Relaxed structures from a DFT study of interstitial H in amorphous Ga-Sn-Zn oxide (Ga:Sn:Zn = 1:2:4)

They can include metastable forms and reference structures, such as a clean host or a free molecule. Learned potentials proposed many of the starting structures, and made any amorphous part.

A periodic cell (Ga10HO95Sn20Zn40, charge +1), relaxed in r2SCAN:
166
Lattice="12.6092 0 0 0 12.6092 0 0 0 12.6092" pbc="T T T"
Zn 3.52 9.42 0.183
Zn 6.981 4.068 0.333
Sn 8.512 6.774 0.328
O 3.712 11.309 0.316
O 12.432 9.497 0.402
O 9.374 10.031 0.413
O 8.216 0.582 0.502
Zn 9.703 11.929 0.629
Zn 6.395 12.256 0.602
O 7.106 8.188 0.888
Zn 10.757 3.217 1.016
O 4.598 6.402 1.103
Ga 2.287 12.159 1.079
O 12.217 1.561 1.315
O 12.323 4.381 1.295
Ga 2.809 6.524 1.468
O 2.58 1.272 1.622
O 3.01 3.888 1.621
O 2.542 8.503 1.637
Sn 4.451 2.345 1.66
Sn 1.213 2.833 1.705
O 6.402 2.998 1.741
Ga 11.337 6.048 1.71
O 7.885 5.429 1.778
O 5.218 0.51 1.907
O 9.739 7.405 1.916
O 6.324 10.72 1.978
Zn 7.865 1.718 2.144
O 0.029 7.228 2.218
Zn 10.037 9.378 2.158
Zn 5.993 5.901 2.272
Sn 0.55 9.242 2.252
O 1.423 11.101 2.308
O 9.703 2.463 2.463
Ga 6.748 8.933 2.65
O 9.937 11.941 2.589
Zn 10.985 0.961 2.761
O 10.548 5.24 3.19
O 2.4 5.942 3.179
Zn 3.305 9.339 3.327
O 8.416 9.635 3.282
O 11.543 9.652 3.376
Sn 8.875 6.301 3.496
O 5.029 8.533 3.453
Sn 5.532 11.928 3.501
O 7.443 0.43 3.619
O 4.261 2.716 3.624
O 1.294 3.245 3.613
Ga 3.072 4.246 3.611
O 7.089 7.214 3.627
Ga 8.497 11.491 3.747
O 5.016 5.32 3.865
O 3.702 11.13 3.915
O 12.333 0.391 3.981
Zn 10.217 3.533 4.031
Zn 0.886 6.724 3.962
Zn 1.478 12.024 3.986
O 1.518 8.803 4.092
Zn 11.358 11.352 4.34
O 8.341 4.524 4.631
Zn 0.668 1.888 4.851
Sn 5.106 7.114 4.883
O 6.686 10.86 4.862
Zn 6.3 4.391 5.011
O 9.739 7.372 5.002
O 2.374 0.757 5.143
Zn 9.048 9.168 5.127
O 5.163 0.475 5.19
O 11.48 2.753 5.185
O 9.612 11.09 5.229
Zn 7.001 1.183 5.518
Sn 3.933 2.099 5.535
O 3.014 3.88 5.499
H 8.669 4.726 5.523
O 12.583 7.082 5.619
O 0.461 11.041 5.564
O 3.212 7.021 5.681
Zn 3.524 11.865 5.74
Sn 0.455 9.069 5.805
O 5.862 2.846 6.014
O 6.28 6.017 6.15
Zn 2.436 5.389 6.384
O 8.552 1.195 6.532
O 5.32 8.427 6.488
O 10.502 4.928 6.619
O 7.918 8.886 6.629
Sn 10.756 6.964 6.684
Sn 6.352 10.209 6.737
Zn 9.221 12.027 6.892
Sn 11.897 3.391 6.966
O 11.43 8.933 7.097
O 4.535 11.088 7.135
Zn 0.182 12.251 7.106
O 0.595 1.835 7.166
O 0.658 4.831 7.33
Zn 3.414 7.954 7.326
O 3.691 1.631 7.525
Sn 6.993 7.279 7.545
O 1.526 9.04 7.534
O 8.882 6.552 7.723
O 10.98 12.212 7.756
Zn 6.09 2.951 7.889
O 7.577 11.349 7.943
Ga 9.319 4.726 8.091
O 1.862 12.139 8.106
O 3.147 5.69 8.199
Zn 4.726 0.095 8.334
Zn 8.842 1.831 8.295
O 7.884 3.622 8.334
O 10.573 3.037 8.416
Zn 2.877 10.533 8.508
Sn 1.954 1.473 8.693
O 11.427 6.876 8.651
O 6.589 8.916 8.773
Sn 12.547 8.629 8.943
O 6.229 1.207 8.967
O 6.31 6.09 9.032
O 3.79 8.757 9.002
Sn 1.336 5.25 9.149
Zn 8.244 9.841 9.209
Ga 4.617 5.41 9.28
O 5.175 3.671 9.49
O 1.946 3.387 9.585
O 1.384 7.205 9.6
O 12.589 10.497 9.73
O 4.398 11.195 9.705
Sn 10.956 11.991 9.718
O 9.095 0.59 9.84
O 12.537 1.017 9.905
O 9.922 10.251 9.885
Zn 7.249 12.264 9.863
O 9.528 4.94 9.983
Ga 5.375 9.618 10.037
Zn 7.433 4.74 10.113
O 3.372 1.195 10.24
Zn 10.989 3.434 10.242
Ga 3.043 7.829 10.426
O 12.311 4.985 10.47
Sn 10.674 6.446 10.601
Sn 5.6 2.107 10.716
O 3.862 6.181 10.759
O 6.979 10.481 10.808
O 11.814 8.079 10.902
O 9.138 7.691 11.235
Zn 2.8 2.813 11.297
O 7.382 2.984 11.279
Zn 3.942 12.201 11.265
O 2.08 9.097 11.396
O 5.891 0.279 11.459
Zn 8.816 1.596 11.545
O 4.783 8.622 11.503
Zn 10.418 9.356 11.565
Zn 0.71 10.585 11.553
O 10.659 2.444 11.821
O 11.055 12.204 11.775
Sn 12.415 1.133 11.921
O 7.04 5.716 11.867
Zn 5.355 6.791 11.997
O 1.112 2.819 12.205
O 4.483 2.806 12.235
Zn 0.612 4.79 12.209
Zn 0.695 7.889 12.22
O 1.255 12.336 12.152
Zn 7.539 9.719 12.421
O 10.422 5.766 12.603
O 1.68 6.308 12.606

A periodic cell (Ga10HO95Sn20Zn40, charge +1), relaxed in HSE06:
166
Lattice="12.6092 0 0 0 12.6092 0 0 0 12.6092" pbc="T T T"
O 10.444 5.779 0.003
O 1.674 6.301 0.007
Zn 3.503 9.429 0.165
Zn 6.974 4.082 0.331
Sn 8.525 6.769 0.338
O 3.667 11.323 0.273
O 12.46 9.493 0.416
O 9.359 10 0.419
O 8.194 0.583 0.511
Zn 6.38 12.29 0.597
Zn 9.656 11.902 0.658
O 7.109 8.166 0.896
Zn 10.745 3.231 1.047
O 4.595 6.388 1.107
Ga 2.255 12.162 1.058
O 12.201 1.56 1.335
O 12.328 4.376 1.303
Ga 2.809 6.522 1.467
O 2.569 1.272 1.589
Sn 4.436 2.34 1.629
O 2.986 3.871 1.593
O 2.544 8.505 1.641
Sn 1.202 2.817 1.675
O 6.383 2.981 1.706
Ga 11.352 6.053 1.715
O 7.894 5.436 1.783
O 5.196 0.51 1.908
O 9.742 7.4 1.919
O 6.32 10.713 1.97
Zn 7.864 1.724 2.148
O 0.031 7.242 2.226
Zn 10.04 9.373 2.162
Zn 5.999 5.937 2.292
Sn 0.562 9.251 2.26
O 1.436 11.106 2.318
O 9.7 2.465 2.499
Ga 6.757 8.93 2.649
O 9.926 11.94 2.607
Zn 10.975 0.954 2.782
O 10.548 5.247 3.182
O 2.399 5.931 3.175
Zn 3.321 9.329 3.325
O 8.414 9.635 3.284
O 11.557 9.664 3.36
Sn 8.891 6.313 3.494
O 5.046 8.513 3.46
Sn 5.546 11.917 3.477
O 7.442 0.415 3.606
O 4.253 2.741 3.578
O 1.285 3.22 3.576
Ga 3.02 4.222 3.583
O 7.12 7.223 3.636
Ga 8.498 11.482 3.758
O 5.048 5.345 3.889
O 3.738 11.115 3.9
O 12.318 0.387 4.011
Zn 0.897 6.75 3.962
Zn 1.451 12.023 4.005
Zn 10.226 3.55 4.051
O 1.518 8.821 4.107
Zn 11.352 11.339 4.363
O 8.374 4.563 4.656
Zn 0.673 1.89 4.85
Sn 5.119 7.118 4.898
O 6.687 10.868 4.863
Zn 6.338 4.425 5.027
O 9.75 7.367 5.014
O 5.178 0.485 5.14
O 2.399 0.766 5.128
Zn 9.03 9.154 5.129
O 11.508 2.784 5.203
O 9.602 11.076 5.237
Zn 7.02 1.188 5.487
Sn 3.972 2.104 5.465
O 2.994 3.844 5.472
H 8.713 4.784 5.535
O 12.583 7.106 5.622
O 0.449 11.037 5.603
O 3.24 7.008 5.696
Zn 3.563 11.875 5.697
Sn 0.464 9.073 5.825
O 5.882 2.853 5.981
O 6.289 6.046 6.17
Zn 2.515 5.358 6.402
O 8.542 1.177 6.543
O 5.318 8.444 6.481
O 10.527 4.947 6.636
O 7.906 8.879 6.638
Sn 10.769 6.971 6.693
Sn 6.351 10.199 6.719
Zn 9.217 12.016 6.901
Sn 11.918 3.41 6.975
O 11.451 8.92 7.117
O 4.543 11.093 7.11
O 0.622 1.865 7.184
Zn 0.163 12.227 7.189
O 0.674 4.834 7.33
Zn 3.422 7.994 7.311
O 3.779 1.629 7.451
O 1.532 9.059 7.543
Sn 7.012 7.276 7.565
O 8.894 6.552 7.722
O 10.954 12.192 7.792
Zn 6.115 2.955 7.87
O 7.54 11.335 7.937
Ga 9.346 4.731 8.105
O 3.15 5.654 8.225
O 1.861 12.194 8.155
Zn 4.803 0.07 8.305
Zn 8.846 1.841 8.293
O 7.903 3.635 8.328
O 10.587 3.052 8.4
Zn 2.883 10.56 8.51
Sn 2.095 1.539 8.568
O 11.423 6.883 8.663
O 6.591 8.884 8.785
O 6.241 1.22 8.963
O 6.321 6.073 9.03
Sn 12.55 8.62 8.955
O 3.791 8.763 9.003
Sn 1.337 5.242 9.142
Zn 8.226 9.85 9.203
Ga 4.63 5.406 9.296
O 5.154 3.658 9.46
O 1.931 3.363 9.554
O 1.386 7.192 9.581
O 12.561 10.476 9.728
O 4.421 11.191 9.681
Sn 10.897 12.026 9.759
O 9.06 0.601 9.856
O 9.889 10.283 9.906
Zn 7.239 12.268 9.886
O 12.276 1.031 9.97
O 9.554 4.932 9.989
Ga 5.376 9.605 10.031
Zn 7.463 4.749 10.12
O 3.399 1.205 10.176
Zn 11.047 3.355 10.237
Ga 3.042 7.826 10.413
O 12.33 4.967 10.458
Sn 10.689 6.428 10.611
Sn 5.584 2.119 10.693
O 3.877 6.196 10.758
O 6.966 10.474 10.81
O 11.815 8.062 10.907
O 9.153 7.663 11.245
Zn 3.959 12.206 11.23
Zn 2.744 2.736 11.289
O 7.347 2.995 11.271
O 5.885 0.3 11.442
O 2.078 9.086 11.379
O 4.784 8.631 11.503
Zn 0.689 10.58 11.542
Zn 8.789 1.615 11.563
Zn 10.402 9.349 11.551
O 10.996 12.166 11.834
O 10.609 2.463 11.864
O 7.055 5.729 11.876
Sn 12.329 1.101 11.961
Zn 5.357 6.804 12.011
O 1.2 12.346 12.148
O 1.061 2.791 12.19
O 4.444 2.761 12.211
Zn 0.604 4.784 12.215
Zn 0.703 7.891 12.225
Zn 7.535 9.69 12.414

A periodic cell (Ga10HO95Sn20Zn40, charge -1), relaxed in r2SCAN:
166
Lattice="12.6092 0 0 0 12.6092 0 0 0 12.6092" pbc="T T T"
Zn 3.568 9.419 0.171
O 3.722 11.321 0.315
Zn 7.158 4.089 0.422
Sn 8.512 6.804 0.352
O 12.481 9.51 0.39
O 9.43 10.031 0.469
O 8.257 0.51 0.569
Zn 9.789 11.913 0.724
Zn 6.419 12.228 0.668
O 7.144 8.235 0.917
Zn 10.792 3.242 1.087
O 4.615 6.405 1.052
Ga 2.301 12.164 1.1
O 12.252 1.594 1.337
O 12.36 4.411 1.272
Ga 2.833 6.555 1.449
O 3.068 3.883 1.623
O 2.576 8.523 1.639
O 2.575 1.259 1.698
Sn 4.467 2.305 1.697
Sn 1.254 2.866 1.706
O 6.42 2.931 1.7
Ga 11.324 6.057 1.732
O 7.874 5.437 1.759
O 5.211 0.467 1.962
O 9.731 7.371 1.961
O 6.309 10.713 2.037
Zn 7.898 1.712 2.178
O 0.04 7.236 2.206
Sn 0.58 9.241 2.242
Zn 10.046 9.305 2.212
Zn 5.985 5.935 2.277
O 1.454 11.099 2.336
O 9.716 2.469 2.492
Ga 6.773 8.937 2.676
O 10.005 11.991 2.669
Zn 11.03 1.049 2.843
O 2.42 5.957 3.148
O 10.583 5.205 3.192
O 8.437 9.675 3.306
Zn 3.314 9.342 3.372
O 11.573 9.651 3.371
O 5.035 8.534 3.453
O 4.287 2.721 3.638
O 1.318 3.298 3.607
Ga 3.147 4.286 3.61
Sn 8.859 6.195 3.579
O 7.109 7.231 3.612
Sn 5.535 11.914 3.573
O 7.46 0.43 3.655
Ga 8.534 11.518 3.787
O 5.045 5.315 3.88
Zn 0.895 6.708 3.949
O 12.386 0.415 4.012
O 3.695 11.125 4.013
Zn 1.537 12.058 4.005
O 1.523 8.788 4.087
Zn 10.019 3.559 4.189
Zn 11.384 11.367 4.313
O 8.331 4.5 4.535
Zn 0.688 1.956 4.85
Sn 5.123 7.117 4.888
O 6.699 10.861 4.915
Zn 6.485 4.408 5.047
O 9.758 7.393 4.997
Zn 9.049 9.175 5.147
O 5.174 0.485 5.226
O 2.398 0.819 5.161
O 11.458 2.775 5.18
O 9.648 11.099 5.259
Zn 7.02 1.24 5.546
O 3.017 3.904 5.49
O 0.475 11.029 5.546
Sn 3.985 2.147 5.557
O 3.226 7.037 5.642
O 12.588 7.07 5.611
Sn 0.449 9.057 5.792
Zn 3.51 11.934 5.833
O 5.913 2.846 6.009
O 6.337 6.078 6.129
Zn 2.437 5.397 6.388
O 5.318 8.462 6.493
O 8.579 1.207 6.557
O 10.522 4.945 6.682
Sn 10.75 6.965 6.684
O 7.938 8.942 6.668
Sn 6.346 10.245 6.799
Zn 9.245 12.05 6.914
Sn 11.842 3.372 6.989
O 11.422 8.941 7.083
Zn 0.181 12.238 7.075
O 0.559 1.817 7.167
O 4.567 11.174 7.208
O 0.634 4.781 7.343
Zn 3.377 7.942 7.333
O 3.692 1.681 7.547
Sn 6.992 7.328 7.546
O 1.503 9.009 7.525
H 4.78 4.41 7.674
O 8.887 6.609 7.74
O 11.004 12.19 7.772
Zn 5.931 3.155 7.958
Ga 9.234 4.76 8.037
O 7.596 11.406 7.984
O 1.887 12.131 8.031
O 2.981 5.943 8.169
Zn 8.734 1.867 8.332
Zn 4.726 0.199 8.448
O 10.518 3.003 8.434
O 7.815 3.664 8.354
Zn 2.932 10.583 8.533
Sn 1.917 1.474 8.677
O 11.442 6.901 8.654
O 6.574 9.01 8.752
Sn 12.542 8.653 8.942
O 6.237 1.329 9.043
O 3.774 8.823 8.991
Sn 1.288 5.304 9.146
Ga 4.615 5.337 9.055
O 6.28 6.236 9.06
Zn 8.259 9.874 9.223
O 2.011 3.453 9.545
O 1.321 7.25 9.707
O 12.605 10.517 9.743
Sn 10.974 12.017 9.736
O 4.441 11.228 9.767
O 9.108 0.594 9.861
O 12.566 1.002 9.912
O 9.499 4.983 9.949
O 9.938 10.276 9.911
Zn 7.255 12.277 9.88
O 5.434 3.857 9.982
Zn 7.352 4.807 10.127
Ga 5.384 9.63 10.069
O 3.252 1.13 10.193
Zn 10.886 3.482 10.25
Ga 3.062 7.822 10.388
O 12.286 4.995 10.474
O 3.862 6.149 10.601
Sn 10.648 6.472 10.597
O 7.008 10.473 10.835
Sn 5.845 2.155 10.898
O 11.784 8.106 10.912
Zn 2.866 2.809 11.218
O 9.125 7.733 11.252
Zn 3.966 12.278 11.297
O 7.619 2.954 11.45
O 2.128 9.114 11.397
O 5.967 0.258 11.496
O 4.796 8.572 11.487
Zn 0.774 10.594 11.546
Zn 8.959 1.502 11.636
Zn 10.438 9.379 11.592
O 11.051 12.267 11.797
Sn 12.453 1.175 11.933
O 10.73 2.482 11.851
O 7.067 5.732 11.886
Zn 5.306 6.653 11.875
O 1.179 2.829 12.197
Zn 0.634 4.798 12.186
Zn 0.719 7.894 12.165
O 1.252 12.345 12.188
O 4.442 2.552 12.277
Zn 7.603 9.726 12.43
O 10.415 5.796 12.599
O 1.711 6.32 12.585

A periodic cell (Ga10HO95Sn20Zn40, charge -1), relaxed in HSE06:
166
Lattice="12.6092 0 0 0 12.6092 0 0 0 12.6092" pbc="T T T"
Zn 3.561 9.425 0.159
O 3.699 11.329 0.297
Zn 7.161 4.098 0.431
Sn 8.519 6.8 0.362
O 12.506 9.511 0.398
O 9.438 10.018 0.462
O 8.258 0.51 0.573
Zn 9.774 11.898 0.727
Zn 6.417 12.25 0.676
O 7.154 8.229 0.918
Zn 10.804 3.227 1.089
O 4.61 6.403 1.06
Ga 2.285 12.159 1.095
O 12.252 1.588 1.33
O 12.362 4.402 1.276
Ga 2.832 6.558 1.452
O 3.061 3.858 1.605
O 2.574 8.524 1.642
O 2.57 1.252 1.683
Sn 4.462 2.295 1.691
Sn 1.256 2.847 1.684
O 6.407 2.913 1.678
Ga 11.326 6.056 1.729
O 7.876 5.442 1.761
O 5.203 0.464 1.976
O 9.726 7.364 1.962
O 6.301 10.713 2.047
Zn 7.902 1.711 2.179
O 0.034 7.245 2.195
Sn 0.586 9.245 2.244
Zn 10.04 9.298 2.211
Zn 5.984 5.966 2.295
O 1.467 11.094 2.347
O 9.724 2.469 2.502
Ga 6.773 8.939 2.671
O 10 11.989 2.671
Zn 11.033 1.037 2.837
O 2.409 5.94 3.14
O 10.581 5.221 3.188
O 8.429 9.682 3.304
O 11.578 9.656 3.346
Zn 3.319 9.339 3.373
O 5.041 8.515 3.46
O 4.277 2.729 3.623
O 1.314 3.278 3.575
Ga 3.113 4.265 3.592
Sn 8.863 6.202 3.578
O 7.126 7.238 3.608
Sn 5.541 11.907 3.572
O 7.459 0.42 3.653
Ga 8.536 11.518 3.787
O 5.051 5.331 3.893
Zn 0.884 6.716 3.934
O 12.369 0.415 4.035
O 3.719 11.113 4.015
Zn 1.512 12.059 4.015
O 1.515 8.788 4.09
Zn 10.033 3.576 4.184
Zn 11.376 11.352 4.314
O 8.339 4.519 4.533
Zn 0.684 1.962 4.85
Sn 5.12 7.118 4.898
O 6.693 10.873 4.931
Zn 6.49 4.426 5.048
O 9.746 7.392 5.007
O 2.403 0.821 5.148
Zn 9.019 9.171 5.146
O 5.173 0.497 5.202
O 11.477 2.816 5.199
O 9.637 11.095 5.257
Zn 7.021 1.243 5.535
Sn 3.991 2.148 5.538
O 2.992 3.877 5.471
O 12.566 7.081 5.598
O 0.456 11.007 5.553
O 3.239 7.024 5.652
Sn 0.448 9.044 5.795
Zn 3.532 11.944 5.812
O 5.909 2.85 5.995
O 6.335 6.098 6.133
Zn 2.494 5.371 6.407
O 5.316 8.47 6.489
O 8.569 1.199 6.566
O 10.537 4.968 6.713
Sn 10.745 6.979 6.686
O 7.922 8.947 6.676
Sn 6.335 10.243 6.8
Zn 9.238 12.045 6.912
Sn 11.855 3.398 7.002
O 11.432 8.931 7.085
Zn 0.167 12.205 7.097
O 0.555 1.839 7.184
O 4.572 11.185 7.203
Zn 3.373 7.944 7.334
O 0.641 4.794 7.357
O 3.678 1.671 7.516
Sn 6.989 7.335 7.545
O 1.492 8.992 7.518
H 4.78 4.372 7.702
O 8.88 6.623 7.73
O 10.991 12.182 7.789
Zn 5.968 3.153 7.953
O 7.575 11.401 7.981
O 1.874 12.136 8.037
Ga 9.243 4.788 8.052
O 3.005 5.917 8.188
Zn 8.782 1.886 8.321
Zn 4.72 0.214 8.447
O 10.544 3.019 8.44
O 7.84 3.674 8.364
Zn 2.949 10.602 8.534
Sn 1.926 1.478 8.644
O 11.413 6.929 8.666
O 6.565 9.001 8.748
Sn 12.546 8.64 8.938
O 6.288 6.232 9.044
O 3.766 8.833 8.989
O 6.213 1.356 9.056
Sn 1.305 5.297 9.147
Ga 4.633 5.33 9.082
Zn 8.251 9.884 9.209
O 1.997 3.444 9.541
O 1.326 7.24 9.679
O 12.586 10.49 9.737
Sn 10.962 12.024 9.745
O 4.458 11.232 9.762
O 9.105 0.6 9.857
O 12.527 0.971 9.925
O 9.924 10.298 9.92
Zn 7.252 12.287 9.873
O 5.451 3.881 10.035
O 9.515 5.003 9.954
Zn 7.357 4.819 10.139
Ga 5.39 9.633 10.066
O 3.218 1.112 10.165
Zn 10.903 3.502 10.258
Ga 3.064 7.824 10.375
O 12.301 5.011 10.47
O 3.87 6.167 10.605
Sn 10.659 6.482 10.608
O 7.01 10.469 10.826
Sn 5.861 2.169 10.91
O 11.799 8.097 10.916
Zn 2.848 2.767 11.213
O 9.138 7.726 11.272
Zn 3.99 12.29 11.288
O 2.129 9.102 11.386
O 5.984 0.27 11.488
O 7.623 2.952 11.466
O 4.799 8.584 11.481
Zn 0.773 10.585 11.533
Zn 8.964 1.499 11.636
Zn 10.449 9.382 11.577
O 10.734 2.482 11.85
O 11.027 12.273 11.799
Sn 12.434 1.162 11.931
O 7.078 5.748 11.896
Zn 5.306 6.668 11.889
O 1.16 2.813 12.19
Zn 0.63 4.795 12.193
Zn 0.731 7.895 12.176
O 1.219 12.337 12.2
O 4.429 2.493 12.268
Zn 7.63 9.688 12.397
O 10.426 5.808 12.601
O 1.711 6.313 12.595

A periodic cell (Ga10HO95Sn20Zn40, charge +1), relaxed in r2SCAN:
166
Lattice="12.6092 0 0 0 12.6092 0 0 0 12.6092" pbc="T T T"
O 10.421 5.803 0.005
Zn 3.522 9.443 0.192
Sn 8.511 6.796 0.337
O 3.713 11.338 0.32
Zn 7.001 4.078 0.4
O 12.435 9.526 0.407
O 8.213 0.573 0.524
O 9.385 10.034 0.459
Zn 6.389 12.255 0.591
Zn 9.729 11.934 0.685
O 7.099 8.208 0.922
Zn 10.748 3.243 1.12
O 4.545 6.492 1.056
Ga 2.284 12.178 1.095
O 12.326 4.407 1.333
O 12.224 1.588 1.365
Ga 2.769 6.584 1.468
O 2.523 8.548 1.65
O 2.592 1.291 1.653
Sn 4.447 2.343 1.659
Sn 1.212 2.867 1.736
O 3.042 3.891 1.661
O 7.815 5.462 1.738
Ga 11.288 6.06 1.769
O 5.25 0.536 1.916
O 6.417 3.056 1.915
O 9.694 7.367 1.976
O 6.313 10.737 1.991
Zn 7.902 1.68 2.166
Zn 5.964 6.092 2.203
O 12.605 7.255 2.23
Zn 10.031 9.318 2.193
Sn 0.546 9.269 2.263
O 1.405 11.136 2.326
O 9.679 2.471 2.536
O 9.956 11.994 2.636
Ga 6.748 8.971 2.686
Zn 10.989 1.036 2.857
O 10.507 5.174 3.207
O 2.372 5.969 3.168
O 8.421 9.659 3.301
Zn 3.31 9.334 3.368
O 11.54 9.664 3.394
O 5.025 8.525 3.478
Sn 5.541 11.938 3.521
O 4.401 2.763 3.645
O 1.349 3.254 3.643
Ga 3.11 4.303 3.614
Sn 8.806 6.177 3.561
O 7.44 0.425 3.66
O 7.073 7.235 3.661
O 5.013 5.335 3.779
Ga 8.523 11.505 3.775
O 3.703 11.146 3.914
O 12.348 0.415 4.029
Zn 0.851 6.734 3.957
Zn 1.492 12.056 4.007
Zn 6.273 3.802 4.088
O 1.519 8.816 4.105
Zn 9.932 3.551 4.239
Zn 11.367 11.371 4.348
O 8.12 4.483 4.508
Zn 0.657 1.929 4.875
Sn 5.183 7.048 4.864
O 6.669 10.826 4.872
O 9.715 7.342 5.014
O 2.405 0.795 5.147
Zn 9.073 9.154 5.128
O 5.171 0.473 5.218
O 11.429 2.783 5.183
O 9.625 11.09 5.255
O 3.052 3.907 5.486
Zn 7.005 1.207 5.57
Sn 3.96 2.126 5.564
O 12.598 7.095 5.633
O 0.481 11.062 5.584
H 7.14 5.384 5.737
O 3.303 6.986 5.686
Zn 3.535 11.88 5.746
Sn 0.462 9.088 5.817
O 5.885 2.894 5.921
O 6.459 5.965 6.164
Zn 2.423 5.39 6.386
O 5.433 8.311 6.512
O 8.576 1.209 6.55
O 10.54 4.95 6.657
Sn 10.765 6.973 6.686
O 7.982 8.93 6.681
Sn 6.374 10.205 6.756
Zn 9.24 12.038 6.912
Sn 11.886 3.397 6.97
O 11.437 8.951 7.099
O 4.539 11.055 7.129
Zn 0.189 12.273 7.124
O 0.606 1.852 7.172
O 0.677 4.82 7.337
Zn 3.447 7.915 7.34
O 3.711 1.647 7.545
O 1.541 9.047 7.54
Sn 7.057 7.334 7.605
Zn 6.125 3.026 7.802
O 8.913 6.578 7.771
O 10.99 12.233 7.785
O 7.571 11.389 7.956
Ga 9.314 4.731 8.068
O 1.874 12.167 8.128
O 3.141 5.725 8.194
Zn 4.758 0.099 8.32
Zn 8.846 1.846 8.318
O 10.573 3.037 8.433
O 7.884 3.641 8.381
Zn 2.877 10.539 8.498
Sn 1.971 1.504 8.707
O 11.449 6.897 8.657
O 6.598 8.979 8.791
O 6.243 1.244 8.947
O 6.3 6.128 9.019
Sn 12.551 8.651 8.95
O 3.805 8.773 8.993
Sn 1.324 5.273 9.16
Zn 8.254 9.909 9.239
Ga 4.613 5.43 9.272
O 5.201 3.701 9.453
O 1.965 3.418 9.603
O 1.386 7.228 9.615
O 12.598 10.521 9.74
O 4.396 11.229 9.702
Sn 10.969 12.03 9.75
O 9.098 0.621 9.875
O 12.524 1.046 9.944
O 9.929 10.295 9.925
Zn 7.25 12.308 9.884
O 9.53 4.959 9.98
Zn 7.442 4.757 10.135
Ga 5.376 9.661 10.056
O 3.386 1.245 10.268
Zn 10.961 3.45 10.268
Ga 3.046 7.858 10.425
O 12.304 5.001 10.479
Sn 10.666 6.469 10.602
Sn 5.602 2.143 10.69
O 3.854 6.199 10.748
O 6.976 10.518 10.847
O 11.805 8.105 10.905
O 9.13 7.722 11.245
Zn 2.808 2.852 11.329
O 7.371 3.001 11.348
Zn 3.941 12.234 11.268
O 2.085 9.123 11.401
O 5.889 0.318 11.456
O 4.778 8.648 11.499
Zn 8.827 1.617 11.588
Zn 10.428 9.383 11.596
Zn 0.72 10.617 11.561
O 11.053 12.236 11.814
O 10.658 2.489 11.881
O 7.027 5.737 11.857
Sn 12.406 1.17 11.965
Zn 5.356 6.803 11.956
O 1.124 2.849 12.241
Zn 0.566 4.819 12.233
Zn 0.684 7.916 12.216
O 1.254 12.372 12.171
O 4.522 2.846 12.253
Zn 7.553 9.734 12.449
O 1.656 6.332 12.607
